At the r2SCAN+rVV10//rev-vdW-DF2 level, the reaction Ru(EtCp)2* + O* → Ru(EtCp)* + cyclo[C(CH2CH3)CHCH(O)CHCH]* on Ru(10-11) (remark: this method puts whole depositions too far uphill) shows a ΔE_rxn (species adsorbed separately) of -1.88 eV. At the r2SCAN+rVV10 level, the band of the C-C stretch of CH bonded to two C (mixed with the bend of CH bonded to two C; the 3rd highest in wavenumber of 4 such; one mode per cell) at the reacting site after the step Si-H* + SiPh(OMe)3 → Si-SiPh(OMe)2* + MeOH on Si(100)-(2×1)-H phase with all dimers doubly occupied as H–Si–Si–H (lateral cell size 1.2 nm²) (remark: the product may have lower forms) shows an average bond length for the stretching mode of 1.399 Å, a Cartesian force constant of the bonded pair projected onto the bond axis of 30.7 eV/Å² and a share of the assigned vibration in the band of 57 %. According to rev-vdW-DF2, an ordered monolayer of the sulfonic acid C6H6O3S (R-SO3H → RSO3* + ½ H2, R = phenyl) on (110) face of bare tantalum (4.35 × 10¹⁴ molecules/cm², 2 per cell) has a ⟨N_bonds⟩ (molecule–surface) of 3 per molecule and a mean d(O_mol–Ta_surf) of 2.25 Å. According to r²SCAN, a H interstitial in Cu2O (space group Pn-3m) (total magnetization (μB): 0 for q = +1, 1 for q = 0, metastable minimum for q = 0) (remark: one vibration describes it poorly; from an extrapolated curve; such barriers missed their lab check, and real ones can be far lower) has a height of the crossing point above the initial-state minimum in the configuration coordinate diagram, electron capture at q = +1 of 0.06 eV, a Marcus electron-capture barrier, q = +1 of 0.01 eV and a Marcus activation energy for hole capture by the defect in charge state 0 of 0.00 eV. According to r²SCAN, germanium-doped AlP (F-43m) with a dopant concentration of 3.8×10²⁰ atoms/cm³ (1.56% of the phosphorus replaced) (periodic dopant array, charge state q = 0, cell fixed to the undoped r2SCAN lattice, local symmetry 3m, no SOC) (remark: not checked against measurements; another form is close in energy, and other methods may prefer it; the valence band edge is ill-defined) has a calculated center of gravity of the majority-spin in-gap impurity band relative to the valence-band maximum of 0.15 eV, a calculated in-gap impurity band minimum above the VBM (majority spin) of 0.09 eV, a calculated energy from the top of the valence band to the top of the majority-spin impurity band within the bandgap of 0.22 eV, a proportion of majority-spin in-gap impurity band states occupied by electrons of 100 %, a proportion of the impurity-induced majority-spin gap states residing on germanium of 22 % and a total projected weight on Ge's neighbors of the in-gap impurity states in the majority spin channel of 11 %. At the GGA-PBEsol level, NNb (space group Fm-3m) ((110)[001] shear loading, all other σ_ij = 0) (remark: in r2SCAN the structure is unstable, or nearly so, even before it's strained; the structure may change to another form before the highest stress) shows a true shear stress at a shear strain of 48.6% of 61.3 GPa, a true shear stress at a shear strain of 49% of 61.5 GPa, a true shear stress at a shear strain of 50.7% of 60.4 GPa and a true shear stress at a shear strain of 52.5% of 57.4 GPa. At the PBE0-D3(BJ)/SMD//B3LYP-D4 level, the aqueous cleavage of the In-N bond of InCl2(H2O)-NHIn(OH)2(H2O) (a cluster model of InN) by HCl (3 further explicit waters, etchant at 1 mol/L, its parts already together, a path on which the metal first binds the new group) (remark: this method missed its lab check; includes the metal's uptake of water; the metal may hold too few waters; forms with a further bridge, which can be much lower, were left out) shows a G(reactant complex) − G(separated reactants) at 25 °C of -54.6 kJ mol⁻¹, a relative Gibbs energy of TS1 (In-Cl formation, 25 °C, separated reactants taken as zero) of -33.7 kJ mol⁻¹, a G(intermediate) − G(separated reactants) at 25 °C (bond intact, new non-aqua ligand on the metal) of -61.6 kJ mol⁻¹, a Gibbs energy change from the separated reactants to transition state 2 (In–N bond scission accompanied by 2 hydrogen transfers) at 25 °C of -1.0 kJ mol⁻¹ and a Gibbs free energy of the product complex relative to the separated reactants at 25 °C of -74.2 kJ mol⁻¹. According to r²SCAN, an O atom (bonded to 3 In and 1 Zn; 3.20 Å from the defect) at interstitial H (charge -1; as H on metal; nearest metals Zn at 1.7 Å, In at 1.9 Å, In at 3.1 Å, Zn at 3.2 Å and In at 3.2 Å) in amorphous InGaZnO_x (In/Ga/Zn molar ratio 4/1/1) (remark: such values missed their lab check; a learned potential made the glass; usually not the lowest form at this charge) has an oxygen-17 quadrupolar coupling C_Q of 2.30 MHz and an EFG tensor asymmetry of 0.75. At the harmonic transition-state theory on RPBE//rev-vdW-DF2 level, the reaction Hf(CH3)2Cp2* + H* → Hf(CH3)2(Cp)* + CpH* on Hf/N-terminated HfN(100) (remark: an adsorbed state has a lower form, perhaps behind a barrier; the saddle is only one stage's, and another may be higher; a lower minimum lies just before the saddle; DFT didn't follow the whole path) shows a log10 of the forward rate constant in site⁻¹ s⁻¹ at 200 °C and unit coverages of -16.9, a log10 of the forward rate constant in site⁻¹ s⁻¹ at 300 °C and unit coverages of -12.1 and a log10 of the forward rate constant in site⁻¹ s⁻¹ at 400 °C and unit coverages of -8.7. At the r2SCAN on HSE06 geometries level, the N–S complex (N_{O}–S_{O}) in quartz (O2Si) (space group P3_221) (charge 0, spin 1/2, about C1 symmetry, nucleus: N with 2 Si at 1.68 to 1.69 Å, part of the defect and with the most spin) shows a ¹⁴N NQCC of 4.73 MHz and a spin density integrated over the atom's Voronoi cell of 0.728 electrons. According to r2SCAN+rVV10//rev-vdW-DF2, HCHO* → CH2* + O* on Mo(110) with 10.7 × 10¹⁴ O atoms/cm² present beforehand (simulation cell of 1.12 nm² in the surface plane) (remark: the same calculation in rev-vdW-DF2 missed its lab check on clean surfaces' barriers; the layer has a lower arrangement that the search missed) has an activation barrier relative to the adsorbed reactant of 0.96 eV and a transition-state energy relative to that on the clean surface, both referenced to the gas phase of 0.91 eV. According to r2SCAN+rVV10, an m-ZrO2 (111) slab in vacuum (P21/c, 6 cation layers) (2 substitutional La (Zr site, central layers) and 1 V_O per 49 Å² supercell, clean slab) (remark: not checked against measurements) has an average change in bond vectors upon doping, cation layer 1 counted inward from the surface, mean over both sides of 0.10 Å, an average change in bond vectors upon doping, cation layer 2 counted inward from the surface, mean over both sides of 0.20 Å and an average change in bond vectors upon doping, cation layer 3 counted inward from the surface, mean over both sides of 0.45 Å. At the r2SCAN+rVV10 level, the reaction H(g) + Cl* → HCl(g) (abstraction by a radical) at a surface Si atom on otherwise H-passivated 4H-SiC(0001) (H on an adjacent Si, 0.98 nm² surface cell) shows a zero-point vibrational energy (ZPVE) correction to the barrier height, measured from the adsorbed state of 0.04 eV, a zero-point correction to E_TS, with the separated reactants as the zero of energy of 0.05 eV, a zero-point energy correction to the adsorption energy before reaction of 0.01 eV and a zero-point correction to ΔE_rxn, from the separated reactants to the separated products of 0.13 eV. According to r²SCAN, interstitial chlorine in amorphous indium gallium oxide (In:Ga = 3:1) (site average, E_F at the conduction-band edge, referenced to ½Cl2) (remark: a learned potential made the glass; not checked against measurements) has a defect formation energy, q = -1 of -0.03 eV. At the r2SCAN+rVV10 level, a C atom (in C3H10NOSn; bonded to 3 H and N; one of 2 alike) of the adsorbed product of the step O-SnMe(NMe2)2* + H2O → O-SnMe(NMe2)(OH)* + HNMe2 (earlier: SnMe(NMe2)3 binds at O-H and loses NMe2 as HNMe2) on hydroxylated wurtzite ZnO(0001) (5.6 bridging OH/nm²) (coverage 0.92 × 10¹⁴ cm⁻²) (remark: the slab has an unscreened polarization field; the product may have lower forms) shows a minimum bond distance r_min(C–H) of 1.09 Å, a d_max(C–H) of 1.10 Å, a bond distance R(C–N) of 1.46 Å and a perpendicular height above the outermost heavy atom of the adsorbate-free substrate of 1.3 Å. At the rev-vdW-DF2 level, an ordered monolayer of the phosphonic acid C6H7O3P (R-PO(OH)2 → RPO3H* + ½ H2, R = phenyl) on bare θ-TaN(0001), ending in Ta (4.48 molecules per nm², 2 per cell) (remark: not checked against measurements; the uncoated surface has a lower, rebuilt form; a packing with broken molecules is lower, so the layer may not last) shows an average reaction energy per adsorbate (uncoated surface and gas as reference, negative = favourable) of -3.55 eV and a grafting energy per unit area from the vapour onto the ungrafted surface (negative = favourable) of -15.9 eV/nm².